[RPBE on r2SCAN geometries] CuZn (space group Pm-3m), slip by [001] on (110) (remark: not checked against measurements): unstable stacking fault energy (relaxed only along the normal) = 793 mJ/m²
[PBEsol on HSE06 geometries] β-Si3N4, V(N) center, net charge +2, electron spin 1/2, host N site with 3 bonds to Si averaging 1.73 Å, symmetry close to Cs (remark: this charge is never the stable one): net spin on all the N atoms = 0.39 electrons, net spin on all the Si atoms = 0.61 electrons
[r2SCAN+rVV10] amorphous Ta3N5, reaction Ta-N + H2O → Ta-OH + H-N of one molecule with one Ta-N bond, at one 1.93 Å bond picked for a low transition state and for a low product, with the attacked Ta bonded to 6 N, and the leaving N to 2 Ta at an angle of 145° to the bond (remark: a learned potential made the glass; other bonds change too): zero-point correction to the energy of the molecule beside the bond before it reacts (relative to the free gas and the empty glass) = 0.09 eV
[HSE06 + transition-state theory with r2SCAN prefactors] interstitial hydrogen in amorphous InGaZnO4 quenched at 3 K/ps, number of atoms: 168, sample index: 7 (remark: a learned potential made the glass; the activation energy is too high, to judge by measurements): log10 of the defect's diffusivity in cm²/s (charge +1, at 100 °C) = -14.9, log10 of the defect's diffusivity in cm²/s (charge +1, at 200 °C) = -12.1, log10 of the defect's diffusivity in cm²/s (charge +1, at 300 °C) = -10.2, log10 of the defect's diffusivity in cm²/s (charge +1, at 400 °C) = -8.9
[RPBE//rev-vdW-DF2] the reaction MoCl5* → MoCl4* + Cl* on Mo(110) precovered with 23.2 B per nm², 1.12 nm² cell (remark: this method puts whole depositions too far uphill; an adsorbed state may be short-lived): reaction energy (each species adsorbed separately) = -2.49 eV
[rev-vdW-DF2//r2SCAN+rVV10] amorphous TiO2 with 4.1 OH per nm², carrying the product of O-H* + Ru(PhEt)(Et-chd) → O-Ru(PhEt)(Et-chd·H)*, H2 adsorbed, 1.46 nm² cell (remark: not checked against measurements; one patch of a glass that a learned potential made; the precursor's own reaction is doubtful): molecular adsorption energy (negative if bound) = -0.10 eV
[HSE06] ZrSiO4 (space group I41/amd), V(Si) center, charge -1, spin 1/2, about C1 symmetry, nucleus: O with 1 Si at 1.63 Å and 2 Zr at 2.17 to 2.23 Å, 2.67 Å from the atom with the most spin (remark: the state is in doubt): isotropic ¹⁷O hyperfine coupling a = -6.67 MHz, axial ¹⁷O hyperfine coupling b (A∥ = a + 2b) = -3.24 MHz, quadrupole coupling eQVzz/h of ¹⁷O = -2.58 MHz, field-gradient asymmetry η = 0.89, net spin on the atom (in its Voronoi cell) = 0.017 electrons, net s spin on the atom (in its PAW sphere) = 0.001 electrons
[r2SCAN+rVV10] MeNH2 adsorbed on bare monoclinic ZrO2(-111), adsorbed as the whole molecule, 0.75 per square nanometre: adsorption energy (negative if bound) = -1.49 eV